First-principles data

Compound & Case & Functional & Remark & Result \\
\hline
adsorbate-free Rh (111) facet & O atom (in CO; bonded to C) of the adsorbed product of the step Ni(CO)4 → Ni(CO)3* + CO*, coverage 1.01 per nm² & r2SCAN ΔSCF on r2SCAN+rVV10 geometries & its lab check passed, but had no case like this; the product may have lower forms & O 1s BE (vs. E$_{F}$, one-point calibration to experiment) 530.31 eV \\
bare Cu(100) & ordered monolayer of the carboxylic acid C8H8O2 (R-COOH → RCOO* + ½ H2, R = benzyl), 4.51 molecules per nm², 2 per cell & optB88-vdW on rev-vdW-DF2 geometries & not checked against measurements; noisy by about 0.05 eV & φ (uncoated substrate) 4.83 eV \\